Simulation summary

La3CoGaS7 in P63, no. 173 was studied in TASK, where its largest atomic spin magnetic moment equals 2.527 μ_B.

A neutral Zn vacancy (next to 4 Ag, 2 La and 6 Zn) in LaAg5Zn7 in C2 (26-atom cell) was studied in r²SCAN, where its mean density of states in a window of roughly ±0.4 eV centred on E_F equals 0.364 states/eV per atom.

Within rev-vdW-DF2, Sb2S2Te in R-3m, no. 166 is found to have a CBM effective mass of 0.14 m_0.

AuCl2 (gold(I,III) chloride) in Cmce, no. 64 was studied in rVV10, where its mean density of states in a window of roughly ±0.4 eV centred on E_F equals 0.530 states/eV per atom.

The (110) surface of Sc3TiIr4 in P4/mmm (6.6 Å film) was studied in r²SCAN (remark: doubtful), where its mean density of states in a window of roughly ±0.2 eV centred on E_F equals 0.613 states/eV per atom.

Within rVV10, GaAlSeS in P3m1, no. 156 is found to have a lowest q = 0 optical phonon frequency ν_opt (minus sign if imaginary) of 74.91 cm⁻¹.

Mg2Pd2Pt4B in I4/mmm, no. 139 was studied in HSE06, where its computed E_gap equals 0.00 eV.

Within r²SCAN-L, a neutral Zr-on-Sb antisite (5-fold site) in Zr2PdSb3 in P-4m2 (24-atom cell, from the pure elements) (remark: doubtful: it includes the strain energy of another functional's geometry) is found to have an E_form of 2.25 eV.

TiCu3 in Pm-3m, no. 221 was studied in GGA-PBEsol, where its volume per atom equals 12.8 Å³/atom.

In4Ga2P3As3 in P-4m2 was studied in r²SCAN, where its computed widest DOS gap near the Fermi level E_F equals 0.689 eV and its computed highest occupied to lowest unoccupied eigenvalue gap equals 0.689 eV.

Within optB88-vdW, the Pt8Sn(100) surface in I4/mmm, no. 139 (8.4 Å thick film) (remark: doubtful: it includes the strain energy of another functional's geometry) is found to have a surface energy of 2.03 J m⁻².

Experimentally, HgSe (F-43m) has an ionisation energy of 5.8 eV (photoelectric threshold). A (100)-oriented surface of HgSe (mercury selenide) in Pmmn, no. 59 (4.3 Å thick film) was studied in HISS+SOC, where its IP equals 6.27 eV.

Within vdW-DF3-opt2, Mg2Hg2SeTe3 in Pm is found to have a ΔE_f of -0.50 eV per atom.

Within LDA, a neutral Ti vacancy in TiAlN in I-4m2 (30-atom cell) (remark: doubtful: the average over energy may be far from the value at the Fermi level itself, and can even change the other way) is found to have a mean density of states in a window of roughly ±0.4 eV centred on E_F of 0.531 states/eV per atom.

Within vdW-DF2, the TiAu2(101) surface in I4/mmm, no. 139 (15.8 Å thick film) is found to have a mean density of states in a window of roughly ±0.2 eV centred on E_F of 0.774 states/eV per atom, a spin polarization near the Fermi level of 21.04 % and a largest atomic spin magnetic moment of 0.547 μ_B.

Within GGA-PBEsol, neutral Zn on the Hg site (Zn_Hg) in Hg2Zn3Se5 in Cm, no. 8 (30-atom supercell, elemental reference states) is found to have an E_form of -0.88 eV.

The (001) surface of SrPdIn in Pnma (16.9 Å film) was studied in vdW-DF-cx, where its mean density of states in a window of roughly ±0.2 eV centred on E_F equals 0.579 states/eV per atom.

CGe3 in Pmmn, no. 59 was studied in r²SCAN, where its ΔE_f equals 0.41 eV per atom.

V substituting for Cr in RbGaCr2O8 in C2/m (1 in 6) was studied in GGA-PBEsol, where its net spin magnetic moment per cell equals 1 μ_B and its largest atomic spin magnetic moment equals 0.215 μ_B.

Within GGA-PBEsol, the LaNiSb(11-20) surface in P63/mmc, no. 194 (6.5 Å thick film) is found to have an electron affinity of 3.58 eV.

Within HISS, the Pb2Ti3O8(110) surface in C2/m, no. 12 (16.0 Å thick film) is found to have an electron affinity of 2.36 eV.

Within PET-OMat-S (machine-learned potential), LaRu2GeP in I4mm, no. 107 is found to have a ΔE_f of -0.88 eV per atom.

Within PET-OMat-S (machine-learned potential), Fe2Co4Ni3Pd in P1, no. 1 is found to have a polycrystalline transverse sound velocity of 2.841 km s⁻¹ and a θ_D from elastic constants of 418.7 K.

Within HSE06, Mg2AgAlS4 in I-42m, no. 121 is found to have a computed direct band gap of 3.733 eV and a hole effective mass (harmonic mean over directions) of 1.648 m_0.

Within r²SCAN+SOC, the IrSn2(311) surface in Fm-3m, no. 225 (5.7 Å thick film) is found to have a vacuum work function of 4.59 eV.

Within LDA, neutral As on the Sb site (As_Sb) in In4PAs2Sb in P-42m, no. 111 (32-atom supercell) is found to have a computed highest occupied to lowest unoccupied eigenvalue gap of 0.040 eV.

Within GGA-PBEsol, the CoTiRhSe4(010) surface in Cm, no. 8 (7.0 Å thick film) is found to have a total magnetic moment per atom of 0.00 μB/atom.

Sc substituting for Hf in HfTiTe4 in Imma (1 in 4) was studied in r²SCAN, where its a-axis lattice constant equals 7.910 Å, its b lattice parameter equals 8.122 Å, its cell length c equals 11.35 Å, its avg. dopant–NN distance (6 neighbors) equals 2.907 Å and its change in cell volume per atom equals 0.205 %.

Within r²SCAN+rVV10, Ni at the Pd position (Ni_Pd) in Hf2PdCu2 in P4/mbm, no. 127 (1 of 6 replaced) is found to have a substitution energy E_sub of 1.08 eV.

A neutral Si monovacancy (V_Si) in K2Mg2Si2O7 in P-31m, no. 162 (39-atom supercell, elemental reference states) was studied in r²SCAN+D3(BJ), where its E_form equals 14.86 eV.

Zn2CdHgTeSe3 in Cm, no. 8 was studied in r²SCAN, where its ΔE_f equals -0.60 eV per atom.

Within GGA-PBEsol, RbAgI2 in I-4m2, no. 119 is found to have a θ_D from elastic constants of 113.4 K.